DFT results

[PBEsol] NaAl₂Si₂ (P3̄m1): logarithmic mean energy of the phonons that couple = 15.6 meV, London penetration depth without defects = 61 nm, coherence length without defects = 877 nm, product of λ and the phonons' mean square energy = 243 meV²
[r2SCAN] Li₅S₂Cl (Imm2): net magnetic moment = 0.0 μB per atom
[r²SCAN+rVV10] NaCu₂S₂ (R3̄m): formation energy = -0.6 eV per atom
[PBEsol with the coupling to phonons] ScGeH (Cmcm): Sommerfeld coefficient γ = 2.48 mJ/(mol K²)
[r²SCAN, for the best-conducting or the mean polarisation] AuSb₄ (R3̄m): energy of the lowest plasmon for the best-conducting or the mean polarisation = 15.82 eV
[r2SCAN] Hf4Nb5H7 (I4mm): formation energy = -0.3 eV per atom
[HSE06] AgTmTe₂ (P4̄2₁m) (remark: 4f levels left out): calculated band gap = 1.4 eV
[r²SCAN+rVV10] Na₄BaAs₂ (R3̄m): density = 3.38 g/cm³, energy above competing phases = 18 meV/atom, cohesive energy = 2.60 eV/atom
[PBEsol] Sc₂TiSb₃ (R3̄m): phonon-limited resistivity at 300 K along the best direction = 36.67 μΩ cm, ratio of the highest to the lowest resistivity by direction = 1.67, phonon-limited resistivity at 77 K by Ziman's formula = 6.47 μΩ cm, rise of the phonon-limited resistivity with temperature at 300 K = 0.37 % per K, Drude lifetime of the electrons at 300 K = 15.1 fs, plasma energy in PBEsol = 2.77 eV
[r2SCAN] CaZnSn2P4 (I-4): formation energy = -0.4 eV per atom
[r²SCAN+rVV10] Ge₂SiH (R3̄m) (remark: or more): hole mass in the heaviest direction = 50 mₑ
[PBEsol] Ca₃Cu₂N₃ (I4/mmm): logarithmic mean energy of the phonons that couple = 30.9 meV, product of λ and the phonons' mean square energy = 240 meV²
[r2SCAN] WAlB (Cmcm): formation energy = -0.3 eV per atom
[r²SCAN+rVV10] KSi₂P₃ (C2/c): density = 2.34 g/cm³, energy above competing phases = -86 meV/atom, cohesive energy = 3.97 eV/atom
[r²SCAN with independent particles and HSE06's gap, at long wavelengths] Ag₅Au₃S₄ (R3̄m), gap: HSE06, wavelength: 800, thickness: 500: long-wave refractive index by independent particles = 2.93, long-wave birefringence by independent particles = 0.014
[r2SCAN] ScPd₂Sb (Fm3̄m): formation energy = -0.8 eV per atom
[PBEsol] YIrC₂ (Amm2): density = 9.60 g/cm³, states at Fermi level = 0.25 per eV per atom
[r²SCAN+rVV10] BaMg₄Pt (Cmcm): formation energy = -0.4 eV per atom
[r²SCAN+rVV10] KMgPO4 (Pna21): formation energy = -2.7 eV per atom
[r²SCAN+rVV10] Rb2Li4Zn2Te7 (P2/m): net magnetic moment = 0.0 μB per atom
[vdW-DF-cx] LiCuThI₆ (P3): volume = 36 Å³ per atom
[r2SCAN] PbIn2Te4 (I-4): calculated band gap = 1.2 eV
[a calculation of effective masses (r²SCAN on HSE06's structure, without spin-orbit coupling)] WO3 (P4/nmm): holes' distance to the next band at their edge = 0.44 eV, electrons' least distance to the next band, among the states near their edge = 1.08 eV, holes' least distance to the next band, among the states near their edge = 0.35 eV
[HSE06] Li₂BeSe₂ (Ibam): calculated band gap = 3.9 eV
[PBE] CeNiBe (P6̄2m): calculated band gap = 0.0 eV
[r2SCAN] LiHg₃ (P6₃/mmc): width of the clear window above the lowest plasmon = 0.00 eV, width of the hyperbolic range of photon energy = 0.00 eV, lightness L* = 90
[r²SCAN+U] Cr2UO6 (P-31m): largest atomic moment = 2.36 μB, magnetisation = 0.00 T, lead of parallel spins over the best other order = -37 meV per magnetic atom
[r²SCAN+rVV10] Pb3CdTe4 (Pm-3m): net magnetic moment = 0.0 μB per atom
[r2SCAN] CuGaF6 (R-3): formation energy = -2.3 eV per atom
[r²SCAN with spin-orbit coupling] SnTe (P63/mmc): inversion energy by r2SCAN (negative if inverted) = -0.73 eV
[r2SCAN] RbTa(PO₄)₂ (C2/c): formation energy = -2.7 eV per atom
[r2SCAN] YPdSn (Pnma): density = 7.88 g/cm³, energy above competing phases = -53 meV/atom, cohesive energy = 4.82 eV/atom, states at Fermi level = 0.43 per eV per atom